First-principles data

Ni$_4$Au$_2$Cu$_2$Ag [Cm] by HISS (remark: doubtful: it includes the strain energy of another functional's geometry) → ΔH$_{mix}$ relative to Ni$_4$Au$_2$Ag$_3$ (C2/m) and Ni$_4$Au$_2$Cu$_3$ (C2/m) 16.73 meV/atom